{"compound": "amorphous phase of In-Ga-Zn-O with 3:1:2 cation stoichiometry", "system": "O atom (bonded to 2 In and 1 Ga; to 1 In, 1 Ga and 1 Zn without the defect; 3.71 Å from the defect) at interstitial H (charge +1; as a hydroxyl; nearest metals Zn at 2.4 Å, In at 2.5 Å, Ga at 2.6 Å, Ga at 2.9 Å and In at 2.9 Å)", "method": "HSE06 on r2SCAN geometries", "remark": "such values missed their lab check; a learned potential made the glass; includes a lasting rearrangement of the glass", "quadrupole coupling C_Q of ¹⁷O [MHz]": 5.76}